Calculated properties

Crystal; Space group; Method; DOS at the Fermi level [per eV per atom]
SrCo₆Ga₁₂; R3̄m, #166; DFT (r2SCAN); 0.49
NbVMo4; P4/mmm; DFT (r2SCAN); 0.46
Sc₄In₃Si; Pmm2, #25; DFT (r2SCAN); 0.82
Ba₃Fe₃O₈; Amm2, #38; r²SCAN+U; 0.058
CoRhPd; Cmcm, #63; DFT (r2SCAN); 0.67
Ta₂NbRu; P4/mmm, #123; DFT (r2SCAN); 0.44
La₂Pt₅Zn₃; Ibam, #72; DFT (r2SCAN); 0.28
Sc2B3C2; Cmmm; DFT (r2SCAN); 0.28
Sr2PtAu2; C2/m; DFT (r2SCAN); 0.31
HoNi5Si3; Pnma; DFT (r2SCAN); 0.43
Ca2AgAu4Sn3; P-4m2; DFT (r2SCAN); 0.37
CaNiZn; Pnma; DFT (r2SCAN); 0.44